(0001) surface of α-Al₂O₃, hydroxylated with 15.3 bridging OH per nm², reaction O-H* + SiMe(NMe2)3 → O-SiMe(NMe2)2* + HNMe2 (first ligand exchange), 1.37 nm² surface cell / r2SCAN+rVV10 / E_HOMO − E_vac of the slab before the reaction step -5.57 eV / E_LUMO of the slab vs. vacuum (before the step) -0.60 eV / transition-state shift in the cell's outward dipole with respect to the surface before the reaction step -0.31 e Å
β-Si₃N₄(0001) surface with 6.0 NH₂/nm² and 6.0 NH/nm², reaction N-Ta(NH2)2(NMe2)2* + NH3 → N-Ta(NH2)3(NMe2)* + HNMe2 (co-reactant's ligand exchange; following N-H* + Ta(NMe2)5 → N-Ta(NMe2)4* + HNMe2 and then N-Ta(NMe2)4* + NH3 → N-Ta(NH2)(NMe2)3* + HNMe2 and then N-Ta(NH2)(NMe2)3* + NH3 → N-Ta(NH2)2(NMe2)2* + HNMe2; the grafted Ta is bonded to one NH of the surface), 1.50 nm² surface cell / r2SCAN+rVV10 / E_HOMO − E_vac of the slab before the reaction step -4.37 eV / E_LUMO of the slab vs. vacuum (before the step) -1.06 eV / transition-state shift in the cell's outward dipole with respect to the surface before the reaction step 0.06 e Å
H/Ge(111) at a coverage of one H on every top-layer Ge atom, etch step (*Ge)SiF3 + H2O(g) → *GeH + SiF3(OH)(g) (H2O breaking the last Si-Ge back bond), 1.25 nm² supercell / r2SCAN+rVV10 (remark: its k-points omit Γ, so the gap may be too wide) / E_HOMO − E_vac of the slab before reaction -5.08 eV / energy of the lowest unoccupied state of the initial slab, referenced to vacuum -3.59 eV / vacuum-aligned highest occupied level of the product slab, free of gaseous products -4.69 eV
α-cristobalite SiO₂(101) slab terminated by 4.9 single Si–OH groups per nm² of surface, etch step (*O)SiF2(CH3) + HF(g) + H2O(g) → *OH + H2O(g) + SiF3(CH3)(g) (HF breaking the last Si-O back bond, with H2O as the proton's relay), 1.63 nm² supercell / r2SCAN+rVV10 / vacuum-aligned highest occupied level of the product slab, free of gaseous products -8.08 eV / slab LUMO energy vs. vacuum after reaction, with any gas-phase product removed -1.50 eV / outward dipole difference per cell, μ_final − μ_initial, between the surfaces after and before the step, with any gaseous product desorbed -0.03 e Å
clean (101) surface of TiO₂ (anatase, I4_1/amd), etch step CF3I(g) → CF3 (on 1 O and 1 Ti) + I (on 1 Ti) (CF3I breaking its C-I bond), 1.16 nm² supercell / r2SCAN+rVV10 / E_HOMO − E_vac of the slab before reaction -7.85 eV / energy of the lowest unoccupied state of the initial slab, referenced to vacuum -4.97 eV / difference in outward supercell dipole between the transition state and the starting surface (TS minus surface) -0.02 e Å
4H-SiC(0001) with a single hydrogen atom chemisorbed on each first-layer Si atom, etch step (*C)2Si(OH)2 + H2O(g) → (*C)Si(OH)3 + *CH (H2O breaking the Si-C back bond; once the site has reacted with 1 H2O), 0.98 nm² supercell / r2SCAN+rVV10 (remark: on the hexagonally stacked one of this polytype's two terraces) / E_HOMO − E_vac of the slab before reaction -5.89 eV / energy of the lowest unoccupied state of the initial slab, referenced to vacuum -3.11 eV / difference in outward supercell dipole between the transition state and the starting surface (TS minus surface) 0.00 e Å
Si0.5Ge0.5(100), with OH on each dimer's Si and H on its Ge, on alternate sides of the row, etch step (*GeH)(*Si)2Si(OH) + HF(g) + HF(g) → (*GeH)(*Si)2SiF + HF(g) + H2O(g) (HF replacing OH, with a second HF as the proton's relay), at the Si that starts bonded to O at 1.66, Si at 2.35, Si at 2.36 and Ge at 2.47 Å, whose 1.66 Å bond breaks, 1.22 nm² cell / r2SCAN+rVV10 (remark: its k-points omit Γ, so the gap may be too wide; one random arrangement of the alloy) / E_HOMO − E_vac of the slab before reaction -4.73 eV / energy of the lowest unoccupied state of the initial slab, referenced to vacuum -3.24 eV / vacuum-aligned highest occupied level of the product slab, free of gaseous products -4.99 eV
Si(110), with one H on each top Si atom, etch step (*Si)(*SiH)2SiH + F2(g) → (*Si)(*SiH)SiHF + *SiHF (F2 breaking the Si-Si chain bond), 1.25 nm² cell / r2SCAN+rVV10 (remark: its k-points omit Γ, so the gap may be too wide) / E_HOMO − E_vac of the slab before reaction -5.31 eV / energy of the lowest unoccupied state of the initial slab, referenced to vacuum -3.23 eV
hydroxylated monoclinic ZrO₂(001), with 7.5 bridging OH per nm², reaction O-AlMeCl* + H2O → O-AlCl(OH)* + CH4 (co-reactant's ligand exchange; following O-H* + AlMe2Cl → O-AlMeCl* + CH4; the grafted Al is bonded to two O and one OH of the surface), 1.07 nm² surface cell / r2SCAN+rVV10 / vacuum-aligned highest occupied eigenvalue of the slab in the final state without any gas-phase product -7.26 eV / energy of the slab's lowest unoccupied state relative to the vacuum level after reaction and removal of any gas-phase product -3.15 eV / μ_after − μ_before for the surface in this step (per cell, outward component, without any gaseous product) 0.01 e Å
amorphous InGaZnO₄ with 6.9 × 10¹⁴ OH groups/cm², reaction O-H* + SnBr4 → O-SnBr3* + HBr (first ligand exchange), 1.16 nm² surface cell / r2SCAN+rVV10 (remark: one patch of a glass that a learned potential made) / E_HOMO − E_vac of the slab before the reaction step -5.86 eV / E_LUMO of the slab vs. vacuum (before the step) -3.99 eV
otherwise clean GaP(110), reaction H* + H* → H2(g) (recombinative desorption) at two bonded surface atoms (Ga-H and P-H), 1.25 nm² cell / r2SCAN+rVV10 (remark: its k-points omit Γ, so the gap may be too wide) / E_HOMO − E_vac of the slab before the reaction step -5.72 eV / E_LUMO of the slab vs. vacuum (before the step) -3.80 eV / vacuum-aligned highest occupied eigenvalue of the slab in the final state without any gas-phase product -5.80 eV
MoS₂ monolayer in which one upper S atom in 16 is vacant, etch step CH3Cl(g) → CH3 (near the surface, with no covalent bond to it) + Cl (on 3 Mo) (CH3Cl breaking its C-Cl bond), 1.40 nm² supercell / r2SCAN+rVV10 (remark: its k-points omit Γ, so the gap may be too wide) / E_HOMO − E_vac of the slab before reaction -6.07 eV / energy of the lowest unoccupied state of the initial slab, referenced to vacuum -4.85 eV